- SnO co-doped with 10^20 cm⁻³ Na and 10^19.4 cm⁻³ Pb and grown at 300 °C with an anion share of 1: VASP (PBEsol with hybrid band edges) common logarithm of the number of holes per cubic centimeter 20.00, log₁₀(compensating charge density/cm⁻³) 15.68, log10 dopant solubility [cm^-3] 17.50, μ − μ_sat 0.500 eV
- trigonal Cs2Mg2(SO4)3 (space group P3): DD-r²SCANH with spin-orbit coupling theoretical bandgap 8.84 eV
- B1 silver bromide: the study of doping limits (r²SCAN, against HSE06's band edges) upper limit of the Fermi level under n-type doping, measured down from the CBM 0.80 eV
- triclinic Sb2Te5O16F8 (space group P-1): HSE06+D3 E_f -1.30 eV per atom
- hexagonal CsPt2Au(0001) slab (space group P6_3/mmc): DFT-r2SCAN surface energy γ 0.38 J/m2
- trigonal SrBi2O6 (space group P-31m): DFT-HSE06 theoretical smallest direct band-gap energy Eg,dir 2.91 eV
- F–Si–CH2–Si–Cl dimers at −2% strain: VASP (PBE, half hole) Si 2p chemical shift for the right-hand atom 1.11 eV
- monoclinic AlHF2 (space group Cc): DFT-HSE06 theoretical bandgap 6.93 eV
- orthorhombic RhPdAs (space group Pnma), without spin polarization: r²SCAN+rVV10 theoretical bandgap 0.00 eV
- Si: silicon with 1 B and 1 P added, and 4 Si removed, structure 5a31bc: our DFT code (PBEsol) total energy change from the initial state -0.65 eV
- orthorhombic CaRhGe (space group Pnma): DFT-r2SCAN ρ 6.32 g cm⁻³, formation energy with respect to competing phases 27 meV atom⁻¹, cohesive energy per atom 4.60 eV per atom, D(EF) 0.46 per eV per atom
- tetragonal Hf2PdAg2 (space group I4/mmm): DFT-r2SCAN (remark: the magnetic order is undecided) max. atomic moment 0.25 μB, μ_0M_s 0.12 T, magnitude of the spin polarization at the Fermi level 25 %, energy gain of the FM state over the most stable alternative spin configuration 1 meV per magnetic atom